Q: What does HLE17 give for Ge1 O8 Sr6 in Fm-3m, cubic?
A: The me* is 0.48 m_0.

Task: estimate the WC result for ordered BeSe0.5S0.5 in Cmmm, orthorhombic.
Answer: me* 0.46 m_0

Q: What does r2SCAN+D4 give for As1 N4 O4 Sb3 in P1, triclinic?
A: The me* is 0.49 m_0.

Q: What does DFT-PBEsol give for ScIn3AlN5 in R3m?
A: The me* is 0.12 m_0.

Task: estimate the DFT-r2SCAN result for Ag1 Ga1 Ge1 S3 Se1 in P1, triclinic.
Answer: me* 0.28 m_0

Task: estimate the DFT-r2SCAN result for HfTiN2S in I4mm (remark: doubtful).
Answer: me* 0.35 m_0

Task: estimate the HSE06+D3(BJ) result for Br3 H2 I2 In1 in P1, triclinic.
Answer: me* 0.66 m_0

Task: estimate the TASK result for Al1 As3 Ga2 in C222, orthorhombic.
Answer: me* 0.17 m_0

Task: estimate the DFT-r2SCAN result for Li2 O4 P1 Tl1 in I-42m, tetragonal.
Answer: me* 0.72 m_0

Task: estimate the DFT-PBEsol result for Be1 Cd1 Ge2 P4 in I-4, tetragonal (remark: doubtful).
Answer: me* 0.25 m_0

Q: What does DFT-r2SCAN give for Cl6 Ir1 Na1 Rb2 in Fm-3m, cubic?
A: The me* is 0.70 m_0.

Task: estimate the AM05 result for Cs4 I2 O1 in I4/mmm, tetragonal.
Answer: me* 0.33 m_0

Q: What does r2SCAN+D3(BJ)-ATM give for Y3NbO7 in Cmcm (remark: doubtful)?
A: The me* is 1.97 m_0.

Q: What does DFT (LDA) give for Cs1 Ga1 Se2 in C2, monoclinic (remark: doubtful)?
A: The me* is 0.24 m_0.

Task: estimate the DFT-PBEsol result for Br1 I2 Mg3 P1 in Pm, monoclinic.
Answer: me* 0.25 m_0

Q: What does r2SCAN+SOC give for As1 Ga1 In5 P5 in P3m1, trigonal?
A: The me* is 0.08 m_0.